Relaxed structures from a DFT study of a Ga vacancy near the interface of pseudomorphic Al0.5Ga0.5N on GaN(0001)

They can include metastable forms and reference structures, such as a clean host or a free molecule. Learned potentials proposed many of the starting structures, and made any amorphous part.

A periodic cell (Al40Ga119N160, charge +1), relaxed in r2SCAN:
319
Lattice="12.7344 0 0 0 11.0283 0 0 0 25.6158" pbc="T T T"
N 3.194 1.699 0.629
N 1.436 4.683 0.626
N 6.356 1.79 0.721
N 9.519 1.82 0.684
N 12.712 1.837 0.716
N 7.825 4.551 0.714
N 11.072 4.583 0.729
N 6.28 7.255 0.71
N 9.497 7.324 0.734
N 3.134 7.36 0.718
N 12.676 7.385 0.678
N 1.554 10.109 0.726
N 4.777 10.059 0.681
N 7.936 10.067 0.725
N 11.104 10.11 0.679
Ga 4.721 0.897 1.311
Ga 11.134 0.917 1.329
Ga 1.617 0.972 1.31
Ga 9.519 3.648 1.341
Ga 0.024 3.691 1.308
Ga 1.527 6.405 1.302
Ga 11.127 6.424 1.335
Ga 3.15 9.228 1.336
Ga 6.339 9.162 1.342
Ga 9.546 9.171 1.347
Ga 12.701 9.2 1.331
Ga 7.969 0.872 1.351
Ga 7.913 6.398 1.365
Ga 6.409 3.497 1.502
Ga 4.648 6.559 1.485
N 4.004 4.089 2.006
N 3.349 3.754 3.058
N 4.834 0.908 3.284
N 7.987 0.923 3.306
N 11.162 0.932 3.294
N 1.627 0.962 3.288
N 0.048 3.689 3.285
N 9.585 3.676 3.299
N 7.971 6.433 3.32
N 11.159 6.442 3.297
N 1.606 6.492 3.277
N 0.007 9.218 3.296
N 3.198 9.214 3.298
N 6.39 9.2 3.3
N 9.567 9.195 3.304
N 6.453 3.672 3.397
N 4.809 6.499 3.383
Ga 1.604 4.671 3.849
Ga 3.254 1.808 3.872
Ga 9.581 1.841 3.944
Ga 0.025 1.856 3.918
Ga 11.185 4.605 3.921
Ga 0.003 7.384 3.927
Ga 9.577 7.362 3.938
Ga 1.6 10.141 3.919
Ga 4.795 10.109 3.939
Ga 7.986 10.115 3.941
Ga 11.156 10.127 3.936
Ga 6.402 1.798 3.985
Ga 8.055 4.613 3.986
Ga 5 4.723 4.044
Ga 3.161 7.402 3.973
Ga 6.429 7.406 3.983
N 3.214 1.869 5.837
N 1.638 4.604 5.822
N 6.392 1.84 5.919
N 9.57 1.848 5.897
N 0.019 1.85 5.877
N 4.808 4.612 5.92
N 7.991 4.608 5.924
N 11.169 4.606 5.88
N 0.018 7.364 5.884
N 3.198 7.372 5.909
N 6.392 7.367 5.921
N 9.569 7.361 5.894
N 1.61 10.128 5.879
N 4.793 10.12 5.894
N 7.977 10.117 5.896
N 11.158 10.121 5.892
Ga 1.613 0.94 6.503
Ga 4.787 0.93 6.53
Ga 7.991 0.92 6.548
Ga 11.167 0.929 6.527
Ga 0.033 3.688 6.499
Ga 3.195 3.684 6.52
Ga 9.591 3.681 6.543
Ga 1.604 6.439 6.517
Ga 11.163 6.443 6.526
Ga 0.018 9.204 6.522
Ga 3.193 9.215 6.537
Ga 6.386 9.213 6.548
Ga 9.572 9.199 6.534
Ga 6.413 3.671 6.563
Ga 7.988 6.449 6.556
Ga 4.79 6.473 6.56
N 1.611 0.932 8.463
N 4.785 0.929 8.479
N 7.975 0.925 8.495
N 11.159 0.928 8.479
N 0.022 3.688 8.461
N 3.199 3.686 8.466
N 6.383 3.684 8.499
N 9.57 3.683 8.489
N 1.605 6.436 8.469
N 4.788 6.443 8.498
N 7.973 6.442 8.499
N 11.156 6.441 8.481
N 0.015 9.2 8.476
N 3.195 9.201 8.487
N 6.379 9.202 8.494
N 9.564 9.198 8.487
Ga 0.017 1.849 9.108
Ga 3.195 1.848 9.118
Ga 6.378 1.84 9.129
Ga 9.57 1.845 9.126
Ga 1.607 4.603 9.116
Ga 4.786 4.601 9.128
Ga 7.981 4.604 9.132
Ga 11.164 4.603 9.117
Ga 0.014 7.361 9.113
Ga 3.187 7.362 9.124
Ga 6.383 7.364 9.133
Ga 9.568 7.36 9.129
Ga 1.601 10.123 9.116
Ga 4.786 10.12 9.126
Ga 7.974 10.115 9.132
Ga 11.159 10.118 9.117
N 0.006 1.843 11.066
N 3.192 1.846 11.068
N 6.37 1.84 11.081
N 9.56 1.843 11.075
N 1.602 4.601 11.066
N 4.778 4.598 11.079
N 7.968 4.6 11.079
N 11.15 4.598 11.073
N 0.01 7.358 11.065
N 3.185 7.356 11.076
N 6.375 7.358 11.08
N 9.556 7.355 11.081
N 1.595 10.116 11.071
N 4.783 10.117 11.075
N 7.963 10.112 11.083
N 11.151 10.115 11.069
Ga 1.598 0.926 11.703
Ga 4.777 0.923 11.72
Ga 7.967 0.924 11.71
Ga 11.149 0.922 11.714
Ga 0.009 3.68 11.703
Ga 3.186 3.68 11.719
Ga 6.374 3.681 11.71
Ga 9.558 3.679 11.719
Ga 1.594 6.436 11.716
Ga 4.78 6.439 11.71
Ga 7.964 6.437 11.723
Ga 11.152 6.438 11.704
Ga 0.004 9.194 11.713
Ga 3.188 9.197 11.705
Ga 6.37 9.194 11.723
Ga 9.56 9.196 11.709
N 1.622 0.939 13.654
N 4.742 0.903 13.683
N 7.989 0.939 13.66
N 11.111 0.902 13.678
N 0.031 3.696 13.654
N 3.151 3.659 13.682
N 6.396 3.696 13.661
N 9.519 3.659 13.682
N 1.559 6.416 13.68
N 7.926 6.416 13.686
N 4.805 6.452 13.66
N 11.173 6.452 13.655
N 3.213 9.209 13.656
N 6.334 9.173 13.685
N 9.581 9.21 13.658
N 12.702 9.173 13.677
Al 3.181 1.839 14.264
Ga 6.367 1.84 14.278
Al 9.55 1.838 14.262
Ga 12.733 1.839 14.272
Al 1.589 4.596 14.263
Ga 4.774 4.597 14.279
Al 7.957 4.595 14.266
Ga 11.142 4.597 14.273
Ga 3.182 7.354 14.276
Al 6.364 7.352 14.267
Ga 9.551 7.354 14.275
Al 12.732 7.353 14.261
Ga 1.59 10.111 14.271
Al 4.773 10.11 14.263
Ga 7.959 10.11 14.276
Al 11.141 10.11 14.262
N 3.142 1.818 16.159
N 9.51 1.816 16.156
N 0.02 1.853 16.229
N 6.389 1.854 16.238
N 1.55 4.573 16.159
N 4.796 4.61 16.239
N 7.916 4.572 16.162
N 11.162 4.611 16.23
N 6.324 7.329 16.163
N 12.691 7.331 16.155
N 3.206 7.366 16.235
N 9.572 7.367 16.233
N 1.612 10.123 16.228
N 4.734 10.087 16.156
N 7.981 10.123 16.234
N 11.1 10.087 16.156
Al 1.584 0.918 16.791
Ga 4.759 0.91 16.798
Al 7.957 0.917 16.796
Ga 11.125 0.911 16.8
Ga 3.166 3.669 16.802
Al 6.362 3.676 16.802
Ga 9.535 3.667 16.8
Al 12.726 3.675 16.792
Ga 1.572 6.428 16.796
Al 4.77 6.432 16.801
Ga 7.944 6.426 16.801
Al 11.137 6.433 16.796
Al 3.178 9.192 16.793
Ga 6.351 9.184 16.801
Al 9.547 9.189 16.798
Ga 12.716 9.183 16.799
N 1.608 0.932 18.683
N 7.982 0.93 18.691
N 0.014 3.69 18.684
N 6.384 3.692 18.705
N 4.795 6.445 18.704
N 11.159 6.447 18.69
N 3.203 9.207 18.686
N 9.57 9.203 18.693
N 4.73 0.891 18.757
N 11.093 0.894 18.759
N 3.136 3.653 18.77
N 9.502 3.65 18.76
N 1.541 6.412 18.755
N 7.913 6.409 18.763
N 6.322 9.165 18.761
N 12.685 9.167 18.757
Al 3.161 1.819 19.314
Ga 6.362 1.826 19.319
Al 9.532 1.829 19.331
Ga 12.724 1.836 19.324
Al 1.56 4.591 19.314
Ga 4.764 4.592 19.331
Al 7.945 4.589 19.326
Ga 11.131 4.594 19.328
Al 6.354 7.346 19.325
Al 12.709 7.346 19.326
Ga 3.166 7.357 19.318
Ga 9.544 7.35 19.332
Ga 1.58 10.107 19.325
Al 4.756 10.097 19.326
Ga 7.953 10.105 19.331
Al 11.122 10.101 19.329
N 3.125 1.792 21.204
N 9.494 1.811 21.226
N 1.516 4.572 21.203
N 7.908 4.568 21.223
N 6.318 7.326 21.222
N 12.671 7.325 21.217
N 4.722 10.075 21.22
N 11.084 10.08 21.222
N 0.008 1.848 21.281
N 6.384 1.837 21.284
N 4.78 4.601 21.343
N 11.144 4.606 21.29
N 3.187 7.371 21.281
N 9.556 7.358 21.299
N 1.599 10.117 21.284
N 7.97 10.114 21.297
Ga 3.092 3.63 21.806
Al 6.38 3.646 21.817
Al 4.752 6.466 21.816
Al 1.566 0.907 21.856
Ga 4.746 0.898 21.853
Al 7.949 0.905 21.861
Ga 11.115 0.904 21.86
Ga 9.524 3.661 21.87
Al 12.704 3.668 21.857
Ga 1.552 6.425 21.853
Ga 7.931 6.418 21.869
Al 11.124 6.426 21.865
Al 3.161 9.193 21.859
Ga 6.339 9.178 21.866
Al 9.537 9.181 21.864
Ga 12.703 9.177 21.861
N 1.599 0.935 23.738
N 12.733 3.684 23.739
N 4.771 6.448 23.749
N 4.73 0.882 23.8
N 7.97 0.921 23.761
N 11.08 0.89 23.818
N 3.091 3.632 23.792
N 9.47 3.647 23.836
N 6.371 3.67 23.752
N 1.531 6.418 23.798
N 7.885 6.389 23.84
N 11.148 6.442 23.761
N 6.307 9.137 23.833
N 3.195 9.205 23.756
N 9.562 9.192 23.762
N 12.674 9.167 23.816
Ga 4.71 4.564 23.935
Al 3.158 1.812 24.433
Ga 6.342 1.801 24.38
Al 9.525 1.822 24.396
Ga 12.719 1.837 24.381
Al 1.54 4.597 24.437
Al 7.912 4.576 24.414
Ga 11.126 4.584 24.396
Al 6.33 7.321 24.411
Ga 9.53 7.337 24.393
Al 12.702 7.347 24.399
Ga 3.133 7.356 24.378
Ga 1.567 10.12 24.391
Al 4.747 10.095 24.399
Ga 7.942 10.087 24.383
Al 11.117 10.101 24.394

A periodic cell (Al40Ga119N160, charge +1), relaxed in r2SCAN:
319
Lattice="12.7344 0 0 0 11.0283 0 0 0 25.6158" pbc="T T T"
N 7.285 4.829 0.518
N 5.583 4.856 0.536
N 3.175 1.675 0.641
N 1.442 4.682 0.626
N 6.367 1.755 0.714
N 9.54 1.824 0.681
N 12.724 1.828 0.731
N 11.114 4.597 0.724
N 0.002 7.346 0.686
N 3.227 7.313 0.72
N 9.533 7.318 0.717
N 6.377 7.518 0.66
N 1.589 10.087 0.729
N 4.761 10.11 0.677
N 7.988 10.122 0.719
N 11.135 10.085 0.677
Ga 11.16 0.87 1.343
Ga 4.879 6.513 1.344
Ga 7.877 6.523 1.332
Ga 3.193 9.174 1.343
Ga 9.553 9.173 1.347
Ga 12.732 9.177 1.345
Ga 1.6 0.926 1.361
Ga 4.735 0.898 1.361
Ga 7.973 0.89 1.37
Ga 9.773 3.518 1.447
Ga 0.059 3.664 1.359
Ga 1.619 6.411 1.352
Ga 11.148 6.44 1.354
Ga 6.369 9.274 1.354
Ga 6.322 3.442 1.517
N 1.585 0.904 3.312
N 4.776 0.9 3.314
N 7.958 0.909 3.319
N 11.131 0.909 3.298
N 9.541 3.663 3.314
N 12.722 3.665 3.307
N 1.591 6.431 3.303
N 4.795 6.426 3.288
N 7.949 6.424 3.282
N 11.142 6.427 3.304
N 3.187 9.176 3.3
N 6.368 9.197 3.309
N 9.55 9.178 3.301
N 12.727 9.183 3.299
N 6.368 3.63 3.385
N 3.186 3.665 3.471
Ga 3.178 1.828 3.929
Ga 12.733 1.826 3.944
Ga 1.593 4.587 3.918
Ga 4.763 4.596 3.941
Ga 0.004 7.348 3.942
Ga 3.188 7.338 3.933
Ga 9.549 7.342 3.937
Ga 1.591 10.095 3.938
Ga 11.141 10.095 3.946
Ga 6.359 1.783 4.004
Ga 9.544 1.804 3.976
Ga 7.95 4.603 3.951
Ga 11.159 4.604 3.96
Ga 6.368 7.359 3.95
Ga 4.768 10.095 3.955
Ga 7.963 10.093 3.954
N 3.182 1.819 5.907
N 6.367 1.818 5.933
N 9.548 1.83 5.91
N 12.729 1.828 5.896
N 1.581 4.59 5.898
N 4.783 4.595 5.908
N 7.961 4.589 5.893
N 11.137 4.587 5.899
N 3.186 7.342 5.888
N 6.369 7.348 5.896
N 9.548 7.342 5.889
N 12.731 7.345 5.894
N 1.589 10.096 5.892
N 4.774 10.097 5.904
N 7.961 10.101 5.903
N 11.139 10.102 5.896
Ga 1.587 0.905 6.534
Ga 11.144 0.908 6.542
Ga 3.18 3.667 6.518
Ga 6.368 3.667 6.542
Ga 9.549 3.67 6.544
Ga 12.732 3.666 6.536
Ga 1.591 6.428 6.528
Ga 4.775 6.432 6.54
Ga 7.959 6.428 6.539
Ga 11.141 6.429 6.537
Ga 3.179 9.178 6.535
Ga 6.367 9.184 6.541
Ga 9.551 9.179 6.539
Ga 12.733 9.182 6.533
Ga 4.766 0.902 6.552
Ga 7.961 0.903 6.559
N 1.588 0.912 8.488
N 4.771 0.911 8.498
N 7.959 0.911 8.503
N 11.14 0.913 8.489
N 3.182 3.67 8.478
N 6.367 3.671 8.492
N 9.548 3.671 8.489
N 12.731 3.67 8.488
N 1.59 6.428 8.482
N 4.774 6.429 8.491
N 7.958 6.428 8.486
N 11.14 6.428 8.487
N 3.18 9.183 8.488
N 6.366 9.185 8.49
N 9.549 9.183 8.49
N 12.732 9.185 8.484
Ga 3.179 1.835 9.124
Ga 6.363 1.831 9.131
Ga 9.552 1.834 9.131
Ga 12.731 1.831 9.127
Ga 1.592 4.59 9.119
Ga 4.77 4.589 9.124
Ga 7.959 4.592 9.129
Ga 11.14 4.59 9.128
Ga 0 7.348 9.122
Ga 3.179 7.346 9.126
Ga 6.368 7.348 9.127
Ga 9.549 7.346 9.129
Ga 1.588 10.102 9.126
Ga 4.773 10.101 9.128
Ga 7.957 10.1 9.133
Ga 11.143 10.103 9.126
N 3.182 1.838 11.075
N 6.362 1.835 11.083
N 9.552 1.837 11.079
N 12.73 1.834 11.08
N 1.592 4.594 11.071
N 4.77 4.591 11.079
N 7.959 4.594 11.077
N 11.139 4.591 11.08
N 3.179 7.348 11.08
N 9.547 7.348 11.081
N 0 7.351 11.073
N 6.368 7.35 11.076
N 1.587 10.105 11.079
N 4.775 10.107 11.077
N 7.955 10.104 11.085
N 11.143 10.108 11.076
Ga 1.59 0.917 11.71
Ga 4.77 0.916 11.72
Ga 7.959 0.918 11.711
Ga 11.14 0.915 11.722
Ga 0 3.675 11.709
Ga 3.178 3.673 11.72
Ga 6.366 3.675 11.711
Ga 9.548 3.674 11.723
Ga 1.587 6.429 11.719
Ga 4.774 6.431 11.709
Ga 7.955 6.43 11.722
Ga 11.143 6.432 11.71
Ga 3.181 9.188 11.71
Ga 6.363 9.186 11.722
Ga 9.551 9.188 11.712
Ga 12.73 9.186 11.721
N 1.62 0.938 13.66
N 4.741 0.903 13.683
N 7.989 0.939 13.661
N 11.111 0.902 13.684
N 0.03 3.695 13.659
N 3.15 3.66 13.683
N 6.397 3.696 13.661
N 9.519 3.66 13.685
N 1.558 6.416 13.682
N 7.927 6.416 13.685
N 4.804 6.452 13.659
N 11.173 6.452 13.66
N 3.212 9.209 13.659
N 6.334 9.173 13.684
N 9.582 9.209 13.661
N 12.701 9.173 13.684
Ga -0.001 1.841 14.28
Al 3.18 1.84 14.264
Ga 6.366 1.84 14.277
Al 9.55 1.84 14.265
Al 1.589 4.597 14.265
Ga 4.774 4.597 14.276
Al 7.958 4.597 14.265
Ga 11.143 4.597 14.278
Al -0.001 7.354 14.266
Ga 3.182 7.354 14.276
Al 6.365 7.354 14.264
Ga 9.552 7.354 14.278
Ga 1.59 10.112 14.277
Al 4.773 10.111 14.263
Ga 7.959 10.111 14.276
Al 11.142 10.111 14.266
N 3.146 1.823 16.157
N 9.518 1.823 16.158
N 0.027 1.86 16.238
N 6.395 1.858 16.235
N 1.555 4.58 16.16
N 4.802 4.616 16.233
N 7.925 4.58 16.16
N 11.172 4.616 16.236
N 6.333 7.338 16.157
N 12.7 7.337 16.161
N 3.209 7.373 16.233
N 9.581 7.373 16.235
N 1.618 10.132 16.235
N 4.739 10.094 16.156
N 7.989 10.13 16.232
N 11.109 10.095 16.16
Al 1.594 0.926 16.8
Ga 4.762 0.918 16.796
Al 7.965 0.926 16.793
Ga 11.133 0.919 16.805
Al 0.002 3.684 16.802
Ga 3.171 3.675 16.799
Al 6.37 3.683 16.795
Ga 9.543 3.675 16.8
Ga 1.581 6.432 16.803
Al 4.777 6.442 16.792
Ga 7.95 6.435 16.797
Al 11.146 6.439 16.799
Al 3.184 9.198 16.795
Ga 6.357 9.193 16.796
Al 9.555 9.198 16.797
Ga 12.725 9.19 16.804
N 1.624 0.947 18.695
N 7.999 0.946 18.687
N 0.033 3.704 18.699
N 6.4 3.703 18.69
N 4.807 6.464 18.684
N 11.178 6.457 18.694
N 3.214 9.218 18.688
N 9.587 9.218 18.691
N 4.735 0.907 18.755
N 11.108 0.908 18.767
N 3.147 3.665 18.758
N 9.519 3.664 18.761
N 1.557 6.419 18.764
N 7.927 6.426 18.757
N 6.333 9.185 18.755
N 12.701 9.178 18.765
Ga 0.005 1.849 19.331
Al 3.176 1.846 19.328
Ga 6.373 1.839 19.306
Al 9.546 1.845 19.331
Al 1.587 4.598 19.333
Ga 4.776 4.611 19.313
Al 7.956 4.603 19.315
Ga 11.147 4.605 19.333
Ga 3.188 7.366 19.322
Al 6.36 7.363 19.313
Ga 9.561 7.365 19.323
Al 12.729 7.356 19.329
Ga 1.597 10.121 19.33
Al 4.765 10.115 19.321
Ga 7.967 10.121 19.322
Al 11.138 10.114 19.331
N 3.146 1.836 21.227
N 9.514 1.835 21.233
N 1.559 4.58 21.232
N 7.924 4.591 21.209
N 12.698 7.34 21.224
N 6.329 7.354 21.203
N 4.732 10.099 21.214
N 11.107 10.1 21.227
N 6.398 1.845 21.26
N 0.028 1.864 21.294
N 4.803 4.629 21.275
N 11.167 4.619 21.305
N 3.212 7.383 21.284
N 9.587 7.382 21.286
N 1.621 10.138 21.295
N 7.994 10.137 21.286
Ga 4.763 0.922 21.845
Al 7.961 0.928 21.85
Al 6.366 3.667 21.788
Al 4.781 6.456 21.837
Ga 7.945 6.455 21.826
Ga 6.355 9.206 21.842
Al 1.594 0.933 21.859
Ga 11.133 0.924 21.861
Al 0.003 3.683 21.86
Ga 3.184 3.688 21.867
Ga 9.528 3.689 21.864
Ga 1.585 6.439 21.853
Al 11.148 6.446 21.86
Al 3.185 9.203 21.858
Al 9.555 9.201 21.855
Ga 12.727 9.194 21.86
N 6.398 3.651 23.654
N 4.824 6.482 23.731
N 4.738 0.911 23.805
N 7.995 0.947 23.753
N 11.097 0.912 23.83
N 1.624 0.955 23.755
N 0.03 3.699 23.755
N 1.565 6.427 23.809
N 7.91 6.451 23.783
N 11.179 6.458 23.763
N 3.217 9.218 23.76
N 6.329 9.211 23.8
N 9.585 9.214 23.757
N 12.7 9.177 23.824
N 3.19 3.691 23.86
N 9.47 3.692 23.866
Ga 4.858 4.616 24.317
Al 7.855 4.63 24.299
Ga 0.004 1.846 24.385
Ga 6.364 1.836 24.357
Al 3.184 1.857 24.404
Al 9.533 1.852 24.381
Al 1.598 4.604 24.4
Ga 11.142 4.604 24.373
Al 0.007 7.352 24.395
Ga 3.196 7.355 24.372
Al 6.362 7.405 24.376
Ga 9.549 7.355 24.368
Ga 1.598 10.125 24.386
Al 4.764 10.127 24.386
Ga 7.965 10.121 24.375
Al 11.138 10.109 24.386

A periodic cell (Al40Ga119N160, charge +1), relaxed in r2SCAN:
319
Lattice="12.7344 0 0 0 11.0283 0 0 0 25.6158" pbc="T T T"
N 3.176 1.649 0.629
N 1.411 4.694 0.621
N 6.377 1.839 0.73
N 9.548 1.834 0.682
N 12.726 1.834 0.724
N 7.968 4.597 0.686
N 11.127 4.595 0.725
N 4.949 4.699 0.683
N 0 7.356 0.683
N 3.191 7.369 0.729
N 6.377 7.375 0.687
N 9.555 7.352 0.728
N 1.584 10.102 0.728
N 4.781 10.115 0.687
N 7.966 10.112 0.727
N 11.136 10.104 0.682
Ga 11.134 0.912 1.339
Ga 9.547 3.656 1.349
Ga 7.957 6.432 1.343
Ga 11.153 6.434 1.35
Ga 6.373 9.203 1.35
Ga 12.724 9.195 1.347
Ga 1.59 0.935 1.361
Ga 4.778 0.943 1.356
Ga 7.968 0.92 1.353
Ga 0.014 3.665 1.36
Ga 6.372 3.661 1.373
Ga 1.611 6.433 1.351
Ga 4.778 6.455 1.368
Ga 3.192 9.209 1.352
Ga 9.557 9.192 1.353
N 1.591 0.918 3.31
N 4.786 0.916 3.308
N 7.965 0.921 3.308
N 11.142 0.918 3.298
N -0.001 3.675 3.307
N 6.386 3.676 3.317
N 9.554 3.672 3.3
N 1.595 6.445 3.303
N 4.787 6.449 3.314
N 7.963 6.434 3.299
N 11.149 6.435 3.303
N 3.19 9.197 3.307
N 6.373 9.195 3.302
N 9.556 9.192 3.306
N 12.732 9.193 3.3
N 3.2 3.681 3.492
Ga 3.189 1.83 3.921
Ga 6.374 1.837 3.948
Ga 9.555 1.837 3.945
Ga 12.733 1.836 3.94
Ga 1.589 4.604 3.91
Ga 4.796 4.608 3.924
Ga 7.972 4.6 3.946
Ga 11.143 4.597 3.938
Ga 0.001 7.357 3.941
Ga 3.188 7.359 3.943
Ga 6.379 7.361 3.946
Ga 9.555 7.354 3.938
Ga 1.592 10.107 3.94
Ga 4.782 10.109 3.946
Ga 7.965 10.112 3.942
Ga 11.143 10.111 3.943
N 0.002 1.838 5.894
N 3.189 1.832 5.901
N 6.374 1.839 5.9
N 9.556 1.839 5.897
N 1.593 4.599 5.893
N 4.792 4.603 5.904
N 7.969 4.598 5.897
N 11.146 4.597 5.891
N 0.004 7.355 5.893
N 3.19 7.356 5.896
N 6.377 7.357 5.897
N 9.556 7.353 5.892
N 1.595 10.108 5.894
N 4.782 10.109 5.898
N 7.965 10.111 5.895
N 11.146 10.111 5.895
Ga 1.591 0.916 6.53
Ga 4.785 0.917 6.533
Ga 7.967 0.918 6.536
Ga 11.145 0.918 6.534
Ga 0.001 3.675 6.527
Ga 3.192 3.679 6.515
Ga 6.381 3.677 6.534
Ga 9.558 3.676 6.534
Ga 1.597 6.441 6.527
Ga 4.784 6.444 6.533
Ga 7.967 6.436 6.534
Ga 11.147 6.434 6.531
Ga 0.002 9.191 6.532
Ga 3.188 9.195 6.534
Ga 6.375 9.194 6.535
Ga 9.555 9.19 6.533
N 1.595 0.92 8.485
N 4.779 0.92 8.485
N 7.963 0.92 8.489
N 11.146 0.92 8.485
N 0.004 3.677 8.482
N 3.188 3.678 8.475
N 6.372 3.677 8.488
N 9.555 3.677 8.485
N 1.596 6.433 8.48
N 4.78 6.435 8.487
N 7.964 6.435 8.485
N 11.146 6.434 8.485
N 0.003 9.191 8.483
N 3.187 9.191 8.487
N 6.371 9.192 8.486
N 9.554 9.191 8.487
Ga 0.001 1.838 9.122
Ga 3.188 1.841 9.119
Ga 6.371 1.838 9.125
Ga 9.556 1.84 9.123
Ga 1.597 4.596 9.118
Ga 4.777 4.596 9.122
Ga 7.966 4.598 9.123
Ga 11.145 4.597 9.123
Ga 0.003 7.354 9.12
Ga 3.186 7.353 9.123
Ga 6.374 7.355 9.123
Ga 9.554 7.353 9.125
Ga 1.593 10.108 9.124
Ga 4.78 10.109 9.122
Ga 7.962 10.109 9.126
Ga 11.147 10.11 9.122
N 0 1.838 11.076
N 3.188 1.841 11.071
N 6.366 1.838 11.079
N 9.555 1.84 11.074
N 1.597 4.597 11.07
N 4.775 4.594 11.076
N 7.963 4.597 11.073
N 11.143 4.594 11.077
N 0.005 7.354 11.071
N 3.183 7.351 11.077
N 6.371 7.354 11.073
N 9.551 7.351 11.079
N 1.591 10.109 11.078
N 4.779 10.112 11.073
N 7.959 10.108 11.08
N 11.147 10.111 11.073
Ga 1.595 0.921 11.708
Ga 4.775 0.919 11.719
Ga 7.962 0.92 11.709
Ga 11.142 0.918 11.719
Ga 0.004 3.678 11.708
Ga 3.184 3.676 11.719
Ga 6.37 3.678 11.709
Ga 9.551 3.675 11.72
Ga 1.592 6.432 11.719
Ga 4.779 6.435 11.708
Ga 7.959 6.433 11.72
Ga 11.146 6.435 11.709
Ga 0 9.19 11.719
Ga 3.186 9.192 11.708
Ga 6.367 9.19 11.72
Ga 9.554 9.191 11.71
N 1.624 0.939 13.658
N 4.744 0.902 13.682
N 7.99 0.938 13.659
N 11.112 0.902 13.682
N 0.032 3.695 13.658
N 3.153 3.659 13.682
N 6.399 3.695 13.659
N 9.52 3.659 13.682
N 1.561 6.416 13.681
N 7.928 6.416 13.683
N 4.807 6.452 13.659
N 11.175 6.452 13.659
N 3.215 9.209 13.658
N 6.336 9.173 13.683
N 9.582 9.209 13.659
N 12.704 9.173 13.682
Ga 0.001 1.84 14.278
Al 3.184 1.839 14.265
Ga 6.369 1.84 14.278
Al 9.551 1.839 14.265
Al 1.592 4.596 14.265
Ga 4.777 4.597 14.278
Al 7.96 4.596 14.266
Ga 11.144 4.597 14.278
Al 0 7.353 14.265
Ga 3.185 7.354 14.278
Al 6.368 7.353 14.266
Ga 9.552 7.354 14.278
Ga 1.593 10.111 14.277
Al 4.776 10.11 14.265
Ga 7.96 10.111 14.278
Al 11.143 10.11 14.265
N 3.15 1.82 16.159
N 9.516 1.82 16.16
N 0.028 1.856 16.235
N 6.396 1.856 16.235
N 1.558 4.577 16.159
N 4.804 4.613 16.235
N 7.925 4.577 16.16
N 11.17 4.613 16.235
N 6.333 7.334 16.16
N 12.7 7.334 16.16
N 3.212 7.37 16.235
N 9.579 7.37 16.235
N 1.62 10.127 16.234
N 4.742 10.091 16.16
N 7.987 10.127 16.235
N 11.108 10.091 16.16
Al 1.595 0.922 16.799
Ga 4.766 0.915 16.804
Al 7.962 0.922 16.8
Ga 11.132 0.915 16.803
Al 0.003 3.68 16.799
Ga 3.174 3.673 16.803
Al 6.37 3.68 16.8
Ga 9.541 3.672 16.804
Ga 1.582 6.43 16.804
Al 4.779 6.437 16.8
Ga 7.95 6.429 16.805
Al 11.145 6.437 16.799
Al 3.187 9.194 16.799
Ga 6.358 9.187 16.805
Al 9.553 9.194 16.8
Ga 12.725 9.187 16.803
N 1.624 0.94 18.693
N 7.991 0.94 18.694
N 0.031 3.698 18.693
N 6.399 3.698 18.694
N 4.808 6.455 18.694
N 11.174 6.455 18.694
N 3.216 9.212 18.692
N 9.582 9.211 18.695
N 4.741 0.902 18.764
N 11.106 0.9 18.762
N 3.149 3.659 18.763
N 9.515 3.658 18.764
N 1.557 6.416 18.764
N 7.924 6.416 18.766
N 6.332 9.173 18.765
N 12.699 9.173 18.763
Ga 0.003 1.842 19.326
Al 3.176 1.837 19.328
Ga 6.372 1.843 19.329
Al 9.543 1.836 19.331
Al 1.585 4.594 19.328
Ga 4.779 4.601 19.33
Al 7.951 4.594 19.331
Ga 11.146 4.601 19.329
Ga 3.189 7.359 19.329
Al 6.36 7.351 19.332
Ga 9.555 7.357 19.333
Al 12.726 7.351 19.329
Ga 1.596 10.114 19.329
Al 4.768 10.108 19.33
Ga 7.963 10.114 19.333
Al 11.135 10.107 19.331
N 3.144 1.82 21.224
N 9.511 1.818 21.226
N 1.552 4.576 21.223
N 7.918 4.576 21.227
N 6.328 7.333 21.228
N 12.694 7.333 21.223
N 4.736 10.09 21.225
N 11.103 10.089 21.226
N 0.024 1.855 21.287
N 6.396 1.858 21.292
N 4.801 4.615 21.295
N 11.167 4.615 21.293
N 3.213 7.375 21.292
N 9.578 7.37 21.298
N 1.619 10.127 21.293
N 7.986 10.128 21.297
Al 1.588 0.923 21.852
Ga 4.765 0.917 21.853
Al 7.959 0.923 21.862
Ga 11.129 0.914 21.858
Ga 3.171 3.674 21.856
Al 6.365 3.679 21.859
Ga 9.537 3.671 21.859
Al 12.732 3.676 21.85
Ga 1.581 6.433 21.851
Al 4.774 6.438 21.86
Ga 7.946 6.429 21.861
Al 11.143 6.436 21.861
Al 3.184 9.196 21.862
Ga 6.354 9.187 21.861
Al 9.551 9.193 21.862
Ga 12.722 9.186 21.859
N 1.614 0.941 23.747
N 0.024 3.69 23.744
N 4.742 0.904 23.813
N 7.99 0.94 23.762
N 11.101 0.898 23.823
N 3.142 3.66 23.827
N 6.396 3.694 23.757
N 9.509 3.657 23.824
N 1.559 6.423 23.808
N 7.919 6.415 23.827
N 4.803 6.459 23.757
N 11.177 6.453 23.762
N 3.216 9.218 23.763
N 6.327 9.174 23.826
N 9.582 9.21 23.762
N 12.697 9.171 23.824
Al 3.171 1.84 24.387
Ga 6.367 1.843 24.385
Al 9.543 1.836 24.393
Ga 12.732 1.841 24.378
Al 1.577 4.597 24.381
Ga 4.762 4.595 24.396
Al 7.946 4.595 24.391
Ga 11.145 4.595 24.378
Al -0.001 7.348 24.39
Ga 3.185 7.36 24.381
Al 6.357 7.352 24.394
Ga 9.553 7.354 24.383
Ga 1.592 10.119 24.383
Al 4.767 10.118 24.394
Ga 7.96 10.112 24.385
Al 11.136 10.106 24.392
